A neutral Nb vacancy in HfTaNbC3 (P3m1) (24-atom cell, from the pure elements) was studied in rev-vdW-DF2 (remark: doubtful: it includes the strain energy of another functional's geometry), where its defect formation energy equals 5.92 eV.

Within PBEsol, a neutral P-on-C antisite defect in Nb2CP MAX phase (32-atom supercell, referenced to the pure elements) is found to have a defect formation energy of 1.01 eV.